Computed values

crystal, symmetry, functional, volume [Å^3/atom]
tetragonal potassium cadmium arsenide KCdAs, P4/nmm, r²SCAN, 27.6
cubic intermetallic Nb3Ru, Fm-3m, MACE-MPA-0 (machine-learned potential), 16.9
orthorhombic SnGeSSe, Pmmn, GGA-PBEsol, 22.6
HfZrCuZn, P4mm, r²SCAN+SOC, 17.5